Q: What does r²SCAN with the gap of HSE06, with independent particles give for ZrY3O6 (R-3, no. 148)?
A: The film k at 365 nm is 0.07 and the 365 nm refractive index (RI) of the film is 1.98.

Task: estimate the r²SCAN+rVV10, with independent particles result for BiAg2Li4Sb (P-4m2, no. 115).
Answer: film k at 365 nm 3.07 and 365 nm refractive index (RI) of the film 4.01

Q: What does r²SCAN, with independent particles give for MnRe2Ta (Fm-3m, no. 225)?
A: The film k at 365 nm is 3.29 and the 365 nm refractive index (RI) of the film is 3.52.

Task: estimate the r²SCAN, with independent particles result for Bi2PoO2 (I4/mmm, no. 139).
Answer: film k at 365 nm 2.41 and 365 nm refractive index (RI) of the film 3.25